We ran r2SCAN+rVV10 on one Se atom on free-standing monolayer h-BN with a four-atom hole (one B and its three neighbours) (remark: not checked against measurements; roughly relaxed, and needn't be a minimum or a saddle) and found that its energy with respect to the isolated atom, constrained at the neck of the widest channel is 1.76 eV. We ran DFT-r2SCAN on a defect pair of indium at the hafnium position and aluminum at the hafnium position in monoclinic HfO$_{2}$ (P2$_{1}$/c) (charge -2) (remark: such values missed their lab check) and found that its initial-state O 1s core-level binding-energy shift relative to the perfect crystal (single atom 3.1 Å from the defect center, lower value of the 2 inequivalent sites at that distance) is -0.68 eV, its initial-state chemical shift of the oxygen 1s binding energy, referenced to the perfect lattice, for the atom with the higher value of 2 distinct kinds lying 3.1 Å from the centre of the defect is -0.58 eV, its O 1s initial-state CLS (binding-energy scale, perfect-crystal reference) of one atom at a distance of 3.3 Å from the defect centre is -1.16 eV, its O 1s initial-state CLS (binding-energy scale, perfect-crystal reference) of one atom at a distance of 3.4 Å from the defect centre is -0.63 eV, its initial-state O 1s core-level binding-energy shift relative to the perfect crystal (single atom 3.9 Å from the defect center, lower value of the 2 inequivalent sites at that distance) is -0.70 eV and its initial-state chemical shift of the oxygen 1s binding energy, referenced to the perfect lattice, for the atom with the higher value of 2 distinct kinds lying 3.9 Å from the centre of the defect is -0.46 eV. We ran rev-vdW-DF2//r2SCAN+rVV10 on the etch step NF3(g) → F (on 1 Ga) + NF2 (on 1 As) (NF3 breaking its N-F bond) on bare GaAs(110) (1.35 nm² cell) (remark: not checked against measurements) and found that its binding energy of the reactant to the surface (negative if bound) is -0.15 eV and its energy change on forming the product from the separated reactants is -2.02 eV. We ran r2SCAN molecular dynamics on the recoil ejection of CuBr from the surface of (111)-oriented copper with 6.1 × 10¹⁴ bromine atoms/cm² added to its bare surface (kick along the outward normal to the group CuBr as a whole with ligands that it shared with its neighbours, which has 9 Cu-Cu and 2 Br-Cu bonds to the surface and whose Cu lies 2.03 Å below the highest atom, 0.66 nm² cell at 0 K, one trajectory after a recoil of 6.232 eV) and found that its sphere-integrated magnetic moment on the CuBr fragment after 160.56 fs is 0.00 μB, its sphere-integrated magnetic moment on the CuBr fragment after 195.42 fs is 0.00 μB, its sphere-integrated magnetic moment on the CuBr fragment after 228.86 fs is 0.00 μB, its sphere-integrated magnetic moment on the CuBr fragment after 269.75 fs is 0.00 μB, its sphere-integrated magnetic moment on the CuBr fragment after 311.6 fs is 0.00 μB and its sphere-integrated magnetic moment on the CuBr fragment after 371.39 fs is 0.00 μB. We ran r2SCAN on HSE06 geometries on a defect pair of zinc at the gallium position and magnesium at the gallium position in α-GaN (charge 0, spin 1, about Cs symmetry, nucleus: Mg with 4 N at 2.02 to 2.09 Å, part of the defect, 2.09 Å from the atom with the most spin) (remark: probably depends on the cell's size; the isotropic part lacks core polarization) and found that its A$_{iso}$(²⁵Mg) is 2.26 MHz and its ²⁵Mg axial hyperfine parameter b (A∥ = a + 2b) is -0.47 MHz. When an O atom (in C2H6InO3; bonded to C and O) of the adsorbed product of the step O-InMe2* + O3 → O-InMe(CH2-OOOH)* (earlier: InMe3 binds at O-H and loses Me as CH4) on hydroxylated bixbyite In$_{2}$O$_{3}$(111) surface with 3.4 bridging OH groups per nm² (coverage 0.56 per nm²) is calculated with PBEsol ΔSCF on r2SCAN+rVV10 geometries (remark: its lab check passed, but had no case like this; the product may have lower forms; less sure, as electrons probably drifted into a level that the hole pulls down), the binding energy E$_{b}$ of the oxygen 1s level with respect to the vacuum level of the surface without adsorbates (calibrated to one measured line) is 537.80 eV and the XPS chemical shift of O 1s from the substrate component is 3.75 eV. We ran PBEsol ΔSCF on r2SCAN+rVV10 geometries on a C atom (in C2F3O2; bonded to 2 O and C) of the adsorbed product of the step OH* + CF3COOH → O2CCF3* + H2O on rutile SnO$_{2}$(110) bearing terminal and bridging OH at 4.7 and 4.7 nm⁻² respectively (coverage 0.78 per nm²) (remark: its lab check passed, but had no case like this; the product may have lower forms; less sure, as electrons probably drifted into a level that the hole pulls down) and found that its binding energy E$_{b}$ of the carbon 1s level with respect to the vacuum level of the surface without adsorbates (calibrated to one measured line) is 293.98 eV. We ran B3LYP-D4/C-PCM on the second transition state in the aqueous oxidation of the Si-H bond of Si(SiH3)2F-H (a cluster model of silicon) by H2O2 with NH3 (3 further explicit waters, etchant at 1 mol/L, its parts already together, multistep oxidation; at this point: H-O forms, Si-H breaks and O-O breaks) and found that its Si–H distance to the leaving group is 1.617 Å and its imaginary frequency (absolute value) is 644 cm-1.